{"formula": "Ca4RhSb", "sg": "C2/c, #15", "xc": "r²SCAN", "magnetisation [T]": 0.014, "spin polarisation at Fermi level [%]": -2}
{"formula": "K3Gd(C2O4)3·3H2O", "sg": "P-1", "xc": "r2SCAN+rVV10", "magnetisation [T]": 0.22}
{"formula": "Ba6In2Sn", "sg": "Immm", "xc": "r²SCAN", "magnetisation [T]": 0.013, "spin polarisation at Fermi level [%]": 41}
{"formula": "Np2BrF6", "sg": "C2/m, #12", "xc": "r2SCAN+U", "magnetisation [T]": 0.56}